Simulation summary

Cs3AlAs2 (P21/c) / hybrid DFT (HSE06) / calculated E_gap: 1.55 eV
CsMnRu₂O₈ (No. 2) / DFT (r2SCAN) / distance between the nearest ruthenium and oxygen atoms: 1.73 Å / distance between the nearest manganese and oxygen atoms: 1.89 Å / distance between the nearest cesium and oxygen atoms: 3.10 Å
Sr₂AcPaAs₄ (No. 10) / r2SCAN+rVV10 / average Bader volume of Sr: 20.3 Å3 / average Bader volume of Ac: 25.7 Å3 / average Bader volume of Pa: 22.2 Å3 / average Bader volume of As: 37.4 Å3
Na3Hg2 (P42/mnm) / DFT (r2SCAN) / hyperbolic window width: 0.00 eV / mean imaginary part of the interband dielectric function from 800 to 2500 nm: 28
TlAgMnBr4 (P21/m) / r2SCAN+U+rVV10 / calculated E_gap: 3.16 eV
HfCo₆Al₅ (No. 65) / DFT (r2SCAN) / Hf 5d orbital occupancy per atom: 3.3 / DOS-weighted average of E − EF over occupied Hf 5d states: -3.17 eV / Co 3d orbital occupancy per atom: 8.0 / DOS-weighted average of E − EF over occupied Co 3d states: -2.03 eV / Al 3p orbital occupancy per atom: 2.4 / DOS-weighted average of E − EF over occupied Al 3p states: -4.10 eV
BaPt₂Al₉ (No. 141) / DFT (r2SCAN) / density of states at the Fermi energy including spin-orbit interaction: 0.33 per eV per atom
K₃Ce₂PaS₆ (No. 12) / r2SCAN+rVV10 / calculated E_gap: 0.00 eV
Ti₄AuIn (No. 65) / DFT (r2SCAN) / second-order elastic constant C11: 150 GPa / second-order elastic constant C12: 90.8 GPa / second-order elastic constant C13: 131 GPa / second-order elastic constant C22: 186 GPa / second-order elastic constant C23: 93.0 GPa / second-order elastic constant C33: 149 GPa
SrSn₈ (No. 139) / DFT (r2SCAN) / electric field gradient Vzz at Sr: 0.32 ×10²¹ V/m² / electric field gradient asymmetry η at the strontium nucleus: 0.00 / absolute value of the nuclear quadrupole coupling constant of strontium: 2.38 MHz / highest-frequency Sr NQR line: 0.397 MHz
La3NiAl2O9 (P-3m1) / r2SCAN+U / reflectance (λ = 450 nm): 12 % / reflectance (λ = 550 nm): 9 % / reflectance (λ = 633 nm): 10 % / reflectance (λ = 650 nm): 9 %
Cs₂CdCrBr₆ (No. 139) / r2SCAN+U+rVV10 / hole effective density of states (Nv) at 300 K: 4.6e+19 per cm³ / energy separation to the next valence band of the same spin: 1.07 eV / separation of the valence-band edges of the two spin channels: 1.43 eV